DFT results

formula; space group; system; theory; result; experiment
PbF2; Amm2; -; r2SCAN, of the electrons alone, at long wavelengths; "refractive index 1.873; birefringence 0.040"; PbF2 (phase not stated): refractive index = 1.75 (single crystal, at 1000 nm)
TaI2OF5; Cm; -; HSE06 hybrid DFT; calculated band gap 2.43 eV; -
monoclinic SrPtO2; C2/m; temperature: 300; Boltzmann equation in PET-MAD, on a structure that the potential relaxed and DFT didn't; "mean lattice thermal conductivity at 300 K by the Boltzmann equation in a learned potential 15.11 W/(m K); lattice thermal conductivity in its best direction at 300 K by the Boltzmann equation in a learned potential 28.87 W/(m K); lattice thermal conductivity in its worst direction at 300 K by the Boltzmann equation in a learned potential 5.94 W/(m K); ratio of the best direction's lattice thermal conductivity to the worst's at 300 K by the Boltzmann equation in a learned potential 4.86; mean lattice thermal conductivity with one isotope of each element at 300 K by the Boltzmann equation in a learned potential 15.20 W/(m K); mean width of the phonons, as a share of their frequency, at 300 K by the Boltzmann equation in a learned potential 1.7 %"; -
VBeAl2; I4/mmm; -; r2SCAN meta-GGA; volume 13.2 Å³ per atom; -